r2SCAN+U predicts that orthorhombic Li2VOF4 (Cmcm, #63) has a crystal density of 2.92 g/cm³ and an energy above the convex hull of competing phases of 27 meV/atom.
Experiment gives Ag2ZnSiS4 (monoclinic, Pc) a density of 4.366 g/cm³ (calculated from X-ray cell). DFT (r2SCAN) predicts that tetragonal Ag2ZnSiS4 (I-4, #82) has a crystal density of 4.37 g/cm³, an energy above the convex hull of competing phases of -16 meV/atom and a cohesive energy E_c of 3.58 eV atom⁻¹.
As measured, Cr5Si3 (I4/mcm) has a density of 5.84 g/cm³ (tetragonal). DFT (r2SCAN) gives W5Si3-type Cr5Si3 a crystal density of 5.86 g/cm³, an energy above the convex hull of competing phases of 26 meV/atom, a cohesive energy E_c of 4.12 eV atom⁻¹ and a total DOS at the Fermi energy of 0.53 per eV per atom.
r2SCAN+rVV10 gives MgHgSe2 (Pmn21) a crystal density of 5.79 g/cm³, an energy above the convex hull of competing phases of 35 meV/atom and a cohesive energy E_c of 2.82 eV atom⁻¹.
r2SCAN+rVV10 predicts that Li2CdSnS4 (Pmn21) has a crystal density of 3.45 g/cm³, an energy above the convex hull of competing phases of -11 meV/atom and a cohesive energy E_c of 3.54 eV atom⁻¹.
DFT (r2SCAN) gives monoclinic Rb5Sb2As2 (C2/m, #12) a crystal density of 3.75 g/cm³, an energy above the convex hull of competing phases of 1 meV/atom, a cohesive energy E_c of 2.18 eV atom⁻¹ and a total DOS at the Fermi energy of 0.27 per eV per atom.
DFT (r2SCAN) gives Y4AsSe3 (I4/mmm) a crystal density of 5.75 g/cm³, an energy above the convex hull of competing phases of 2 meV/atom, a cohesive energy E_c of 5.37 eV atom⁻¹ and a total DOS at the Fermi energy of 0.40 per eV per atom.
DFT (r2SCAN) gives orthorhombic Th4BS3 (Cmmm, #65) a crystal density of 9.16 g/cm³, an energy above the convex hull of competing phases of 3 meV/atom, a cohesive energy E_c of 6.51 eV atom⁻¹ and a total DOS at the Fermi energy of 0.53 per eV per atom.
DFT (r2SCAN) predicts that monoclinic Ta2Mo2C3 (C2/m, #12) has a crystal density of 11.74 g/cm³, an energy above the convex hull of competing phases of 44 meV/atom, a cohesive energy E_c of 7.55 eV atom⁻¹ and a total DOS at the Fermi energy of 0.40 per eV per atom.
DFT (r2SCAN) gives hexagonal Laves phase YRu2 a crystal density of 9.14 g/cm³, an energy above the convex hull of competing phases of -125 meV/atom, a cohesive energy E_c of 5.88 eV atom⁻¹ and a total DOS at the Fermi energy of 1.03 per eV per atom.
DFT-PBEsol gives tetragonal LaRuSi3 (I4mm, #107) a crystal density of 6.08 g/cm³, an energy above the convex hull of competing phases of -14 meV/atom and a total DOS at the Fermi energy of 0.38 per eV per atom.
vdW-DF-cx predicts that trigonal AlSiTe3 (P-31m, #162) has a crystal density of 5.10 g/cm³ and an energy above the convex hull of competing phases of -46 meV/atom.